formula	symmetry	system	functional	relative coherence contribution to the lattice thermal conductivity at 300 K (BTE, r2SCAN, one element's mass changed) [%]	four-phonon scattering fraction for heat-carrying modes at 300 K from the Boltzmann transport equation with r2SCAN and an altered atomic mass for one element [%]	Λ50 at 300 K (phonon BTE, r2SCAN, mass of one element changed) [nm]	κph,a (300 K, r2SCAN BTE, modified mass for one atomic species) [W/mK]	b-axis lattice thermal conductivity at 300 K (BTE, r2SCAN) with the atomic mass of one element changed [W/mK]	κL along c at 300 K (r2SCAN BTE, mass of one atomic species changed) [W/mK]
chalcopyrite BeSiAs2	-	temperature: 300, grain: 50, mass of: Be, mass: 65.0	Boltzmann equation in r²SCAN, with Be's mass set to 65	0.49	6.6	223.8	45.53	45.53	43.35
chalcopyrite MgSnAs2	-	temperature: 300, mass of: Mg, mass: 9.0	Boltzmann equation in r²SCAN, with Mg's mass set to 9	0.74	9.2	280.8	13.86	13.86	14.49
Mg4Se3S	R3m	temperature: 300, mass of: Mg, mass: 67.0	Boltzmann equation in r²SCAN, with Mg's mass set to 67	1.45	12.7	77.5	13.51	13.51	10.60
Ra5Nb4O15	P-3m1	temperature: 300, mass of: Ra, mass: 137.3	Boltzmann equation in r²SCAN, with Ra's mass set to 137.3	39.67	22.7	6.5	1.62	1.62	1.19
Mg2TeSe	R3m	temperature: 300, mass of: Mg, mass: 65.4	Boltzmann equation in r²SCAN, with Mg's mass set to 65.4	0.59	13.7	76.7	9.98	9.98	8.44
ZnRh2O4	Fd-3m	temperature: 300, mass of: Rh, mass: 27.0	Boltzmann equation in r²SCAN, with Rh's mass set to 27	1.56	3.7	243.0	34.29	34.29	34.29
CaAs2O6	P-31m	temperature: 300, mass of: Ca, mass: 87.6	Boltzmann equation in r²SCAN, with Ca's mass set to 87.6	2.04	4.6	35.2	18.22	18.22	8.03
MgHgZn2O4	I-42m	temperature: 300, mass of: Hg, mass: 112.4	Boltzmann equation in r²SCAN, with Hg's mass set to 112.4	4.00	24.0	15.7	5.37	5.37	3.24
Ca3ZnS4	P-43m	temperature: 300, mass of: Ca, mass: 24.3	Boltzmann equation in r²SCAN, with Ca's mass set to 24.3	4.50	8.9	19.6	5.67	5.67	5.67
Cu3VTe2Se2	Cmm2	temperature: 300, mass of: V, mass: 180.9	Boltzmann equation in r²SCAN+rVV10, with V's mass set to 180.9	0.85	8.2	110.4	6.24	5.81	5.50
Mg2SnGeP4	I-4	temperature: 300, mass of: Mg, mass: 112.4	Boltzmann equation in r²SCAN, with Mg's mass set to 112.4	0.30	9.8	376.4	18.87	18.87	18.92
Cu2HgSiSe3S	Cm	temperature: 300, mass of: Hg, mass: 112.4	Boltzmann equation in r²SCAN, with Hg's mass set to 112.4	6.82	24.8	75.3	1.85	1.81	1.51
CaSiTeO6	P312	temperature: 300, mass of: Ca, mass: 10.0	Boltzmann equation in r²SCAN, with Ca's mass set to 10	1.43	2.1	54.3	22.44	22.44	7.34
MgAl2SiN4	I-42m	temperature: 300, mass of: Al, mass: 69.7	Boltzmann equation in r²SCAN, with Al's mass set to 69.7	0.13	1.6	248.5	103.96	103.96	91.96
HgCd3S4	P-43m	temperature: 300, mass of: Hg, mass: 112.4	Boltzmann equation in r²SCAN+rVV10, with Hg's mass set to 112.4	4.94	45.3	14.2	2.59	2.59	2.59
AgCuAl2S4	I-42m	temperature: 300, mass of: Al, mass: 86.0	Boltzmann equation in r²SCAN, with Al's mass set to 86	4.44	21.3	43.5	3.57	3.57	2.24
scheelite-type SmAsO4	-	temperature: 300, mass of: Sm, mass: 49.0	Boltzmann equation in r²SCAN, with Sm's mass set to 49	3.37	2.6	32.1	12.40	12.40	9.28
CdGaAsS	R3m	temperature: 300, mass of: Cd, mass: 200.6	Boltzmann equation in r²SCAN, with Cd's mass set to 200.6	0.00	16.0	84.9	13.53	13.53	9.73
YMoB4	Pbam	temperature: 300, mass of: B, mass: 1.0	Boltzmann equation in r²SCAN, with B's mass set to 1	0.07	4.6	724.3	143.63	124.01	152.87
Mg2HgCdSe4	I-42m	temperature: 300, grain: 20, mass of: Hg, mass: 112.4	Boltzmann equation in r²SCAN+rVV10, with Hg's mass set to 112.4	4.60	29.4	24.9	2.82	2.82	1.88
Ag2GaAlS4	I-4	temperature: 300, mass of: Al, mass: 69.7	Boltzmann equation in r²SCAN, with Al's mass set to 69.7	11.61	32.6	12.7	1.06	1.06	0.93
BiIrS	P213	temperature: 300, mass of: S, mass: 128.0	Boltzmann equation in r²SCAN+rVV10, with S's mass set to 128	0.96	3.5	76.4	9.89	9.89	9.89
Cu2ZnGeTe2Se2	C2	temperature: 300, mass of: Zn, mass: 112.4	Boltzmann equation in r²SCAN+rVV10, with Zn's mass set to 112.4	1.32	13.3	147.6	6.34	6.31	6.59
GaSi2Sb	I-42d	temperature: 300, mass of: Si, mass: 72.6	Boltzmann equation in r²SCAN+rVV10, with Si's mass set to 72.6	0.74	8.1	247.3	29.89	29.89	28.07